First-principles data

Q: What does HSE06 hybrid DFT give for Ga on Si's site next to Zn on Si's site in diamond cubic Si [Fd-3m] (in its lowest form at each charge)?
A: The ε(0/-1) − E_VBM at ΔV/V = -1.5% (hydrostatic) is 0.227 eV, the ε(0/-1) − E_VBM at ΔV/V = +1.5% (hydrostatic) is 0.238 eV, the charge transition level ε(0/-1) relative to the VBM at -2% biaxial strain in the (001) plane, most favorable defect orientation is 0.206 eV, the charge transition level ε(0/-1) relative to the VBM at +2% biaxial strain in the (001) plane, most favorable defect orientation is 0.122 eV, the (0/-1) charge transition level above the VBM at -1% strain under uniaxial stress along [110], most favorable defect orientation is 0.156 eV and the (0/-1) charge transition level above the VBM at +1% strain under uniaxial stress along [110], most favorable defect orientation is 0.224 eV.

Task: estimate the HSE06 hybrid DFT result for a Ta-for-Ga substitution in β-gallium oxide [C2/m] (most stable geometry for each charge state) (remark: the supercell may bias an open shell's anisotropy; not checked against measurements).
Answer: ε(+2/+1) − E_VBM at ΔV/V = -1.5% (hydrostatic) 3.858 eV, ε(+2/+1) − E_VBM at ΔV/V = +1.5% (hydrostatic) 3.852 eV, thermodynamic transition level ε(+2/+1) relative to the valence band maximum under -2% biaxial strain in the (001) plane 3.941 eV, thermodynamic transition level ε(+2/+1) relative to the valence band maximum under +2% biaxial strain in the (001) plane 3.664 eV, defect level E(+2/+1) − Ev, uniaxially stressed along [100] to -1% strain 3.861 eV and defect level E(+2/+1) − Ev, uniaxially stressed along [100] to +1% strain 3.846 eV